Task: estimate the r²SCAN+rVV10 result for a neutral Mo interstitial in Mo2Te8VW (No. 187) (36-site supercell, all Δμ = 0 relative to the elemental phases).
Answer: ΔE_f 1.61 eV

Q: What does HSE give for a neutral Ge vacancy defect in Ga3Ge2Y3Zn (No. 157) (27-site supercell, all Δμ = 0 relative to the elemental phases) (remark: doubtful: it includes the strain energy of another functional's geometry)?
A: The ΔE_f is 1.63 eV.

Q: What does r²SCAN give for a neutral Ti vacancy defect (6-fold site) in Si2Ti3 (No. 127) (Ti-rich limit, 30-atom supercell)?
A: The ΔE_f is 3.75 eV.

Q: What does r²SCAN give for a neutral Sn interstitial in GeSiSn2 (No. 6) (24-site supercell, all Δμ = 0 relative to the elemental phases)?
A: The ΔE_f is 2.67 eV.